DFT results

formula; space group; system; theory; E_form [eV per atom]
1T-NbTe2; P-3m1, No. 164; spin-paired calculation; r2SCAN+D4; -0.5
ordered Sr0.875Ca0.125Nb2O4; Cm, No. 8; -; r2SCANh; -2.9
Ga24Ge5O45(CO3); P1, No. 1; spin-paired calculation; r2SCANh; -2.0
GSO (Gd2SiO5); -; -; r2SCAN+rVV10; -3.6